First-principles data

At the PBEsol level, Mn₇CuO₈ [P4/mmm, #123] (remark: not the ground state) shows a ΔHf of -1.12 eV per atom. At the SevenNet-0 (machine-learned potential) level, Fe2PdB2 [P4/mbm] (remark: doubtful: it relaxed to a cell whose proportions differ from the given one's by over 8%) shows a ΔHf of -0.10 eV per atom. At the PBEsol level, Pb3SSe2 [P-3m1] shows a ΔHf of -0.54 eV per atom. According to LDA, Rh₂Al₃ [Fddd, #70] (remark: doubtful: it includes the strain energy of another functional's geometry) has a ΔHf of -0.85 eV per atom. At the LDA level, Rh₂CuAl [P2/m, #10] (remark: doubtful: it includes the strain energy of another functional's geometry) shows a ΔHf of -0.38 eV per atom. At the PET-OMat-S (machine-learned potential) level, Hf₃ZrS₈ [R3̄m, #166] (remark: doubtful: it includes the strain energy of another functional's geometry) shows a ΔHf of -1.57 eV per atom. According to HSE06, Sc₄ZrHg [P4/mmm, #123] has a ΔHf of -0.13 eV per atom. According to PET-OMAD-S (machine-learned potential), Nb₁₂AlSi₅C₆ [P6̄2m, #189] has a ΔHf of -0.62 eV per atom. At the r2SCAN level, BeZn₃Te₃S [R3m, #160] shows a ΔHf of -0.60 eV per atom. According to MS-B86bl, BaOsFeO₆ [P3̄1m, #162] (remark: doubtful: it includes the strain energy of another functional's geometry) has a ΔHf of -1.35 eV per atom. According to HSE06, SrCa3MgIn3 [R-3m] (R-3m order with 25% unlike pairs) (remark: doubtful: it includes the strain energy of another functional's geometry) has a ΔHf of -0.39 eV per atom. According to r2SCAN, triuranium silicide [Pm3̄m, #221] has a ΔHf of -0.21 eV per atom. Experimentally, U3Si (I4/mcm) has a formation enthalpy of -22 kcal/mol (298 K).